First-principles data

According to HISS, RbZnP in P63/mmc has a calculated band gap of 1.73 eV.
At the r2SCAN+D3(BJ) level, an Y_Zr center in Hf3ZrS7Te in P3m1, No. 156 (substitution level 1/4) shows a density of states within about 0.4 eV of the Fermi level of 0.107 states/eV per atom.